First-principles data

orthorhombic titanium tin sulfide TiSnS4 (space group Imma, orthorhombic) by SevenNet-0 (machine-learned potential) → atomic volume 22 A^3/atom
rhombohedral indium aluminum oxide InAlO3 (space group R32, rhombohedral) by SevenNet-0 (machine-learned potential) → atomic volume 11 A^3/atom
cubic Ca-Sc-Pt compound CaScPt4 (space group F-43m, cubic), Sr_Ca defect, 1 out of 4 by PBEsol → unit-cell parameter a 7.533 Å, average of the 16 shortest interatomic distances from the doping site 3.192 Å, change in cell volume per atom 0.836 %
monoclinic Mo-Re-Ni compound MoReNi4 (space group C2/m, monoclinic) by PBE → shortest interatomic contact 2.535 Å
trigonal beryllium cadmium mercury selenide BeCdHgSe3 (11-20) (space group P3m1, trigonal), thickness t = 8.1 Å by PET-MAD-S 1.6 (machine-learned potential) → E_surf 0.2 J/m²
In3GaTe2Se2 (space group P3m1) by MACE-MPA-0+D3(BJ) (machine-learned potential) → Voigt–Reuss–Hill shear modulus 12.79 GPa, isotropic Young's modulus in the Voigt–Reuss–Hill (VRH) scheme 33.29 GPa, elastic constant C11 60.24 GPa, elastic constant C12 22.11 GPa, elastic constant C13 12.24 GPa, elastic constant C33 43.30 GPa
Si (elemental silicon), (001) facet, H-capped slab of thickness 16.3 Å by PBE → surface energy γ relative to the bulk crystal and gas-phase H2 0.471 J/m²
SnGe (space group P3m1) by r2SCAN → ΔEf 0.1 eV atom⁻¹
rhombohedral copper zinc selenide CuZnSe2 (space group R3m, rhombohedral) by r2SCAN → N(E) within ~0.4 eV of EF 0.484 states/eV per atom
AuCu3-type YIn3 (space group Pm-3m), (111) surface, 10.5 Å film by PBEsol → mean distance to the closest neighbouring atom 3.162 Å, distance between the top and bottom atomic planes of the slab 8.226 Å, shortest interatomic contact 3.139 Å
thortveitite-type indium pyrosilicate, V_O^× defect (site 1 of 3), 33-atom supercell, elemental reference states by PBEsol (remark: doubtful) → energy of formation 4.9 eV
simple cubic germanium (001), thickness t = 10.8 Å by LDA → E_surf 0.6 J/m² [experiment: Ge (Fd-3m): surface energy = 1.06 J/m² ({111} implied)]